- Al2 Ga1 In1 O6 (#8): MACE-MPA-0 (machine-learned potential) (remark: doubtful: it relaxed to a cell whose proportions differ from the given one's by over 8%) volume 11.0 Å³ per atom
- W$_{3}$Ge$_{2}$Si$_{4}$ (Fmm2): PET-OMat-S (machine-learned potential) volume 14.2 Å³ per atom